- Al4CoIrNi2 (R-3m): DFT (r2SCAN) average QTAIM atomic volume of Co 18.7 Å³, average QTAIM atomic volume of Ni 16.0 Å³, average QTAIM atomic volume of Ir 26.7 Å³, average QTAIM atomic volume of Al 5.2 Å³
- Co4HfY (F-43m): DFT (r2SCAN) average QTAIM atomic volume of Y 13.5 Å³, average QTAIM atomic volume of Hf 14.8 Å³, average QTAIM atomic volume of Co 14.6 Å³